Computed values

## Ac₃O₄I (space group P4/mmm, #123)
DFT (r2SCAN) results
mean on-site force constant Φ_ii of Ac: 202 N/m
mean on-site force constant Φ_ii of O: 123 N/m
mean on-site force constant Φ_ii of I: 26 N/m

## ZnCrF₆ (space group R3̄, #148)
r²SCAN+U results
mean on-site force constant Φ_ii of Zn: 156 N/m
mean on-site force constant Φ_ii of Cr: 583 N/m
mean on-site force constant Φ_ii of F: 136 N/m

## PbFeP₂O₇ (space group P2₁/c, #14)
r²SCAN+U results
mean on-site force constant Φ_ii of Pb: 81 N/m
mean on-site force constant Φ_ii of Fe: 163 N/m
mean on-site force constant Φ_ii of P: 991 N/m
mean on-site force constant Φ_ii of O: 342 N/m

## PtS2 (space group P63mc)
r²SCAN+rVV10 results
mean on-site force constant Φ_ii of Pt: 356 N/m
mean on-site force constant Φ_ii of S: 179 N/m

## SrFeTeO₆ (space group C2, #5)
r²SCAN+U results
mean on-site force constant Φ_ii of Sr: 94 N/m
mean on-site force constant Φ_ii of Fe: 378 N/m
mean on-site force constant Φ_ii of Te: 689 N/m
mean on-site force constant Φ_ii of O: 217 N/m

## Na2SeO4 (space group Fddd)
DFT (r2SCAN) results
mean on-site force constant Φ_ii of Na: 49 N/m
mean on-site force constant Φ_ii of Se: 976 N/m
mean on-site force constant Φ_ii of O: 261 N/m

## Na3CoO3 (space group P-1)
r²SCAN+U results
mean on-site force constant Φ_ii of Na: 63 N/m
mean on-site force constant Φ_ii of Co: 339 N/m
mean on-site force constant Φ_ii of O: 163 N/m

## Sr9Cu2Zn4O14 (space group C2/m)
DFT (r2SCAN) results
mean on-site force constant Φ_ii of Sr: 121 N/m
mean on-site force constant Φ_ii of Cu: 212 N/m
mean on-site force constant Φ_ii of Zn: 183 N/m
mean on-site force constant Φ_ii of O: 143 N/m